DFT results

formula & case & theory & remark & final-state energy relative to the isolated neutral site and gas-phase H$_{2}$O [eV] \\
\hline
regular hafnium–oxygen bond near the interface of HfO$_{2}$ on germanium(001) & 1.8 Å into the amorphous HfO2 from interface 1, the upper (001) face of Ge against HfO2, total charge 0, reaction: among the atoms of Hf-O + H2O, a step that breaks Ge-Ge, O-Hf, O-Hf, Hf-O and O-H and forms Ge-O, Hf-O, Hf-O and O-H & r2SCAN & one path at one site in one model; an end point may not be fully relaxed; not checked against measurements & -1.53 \\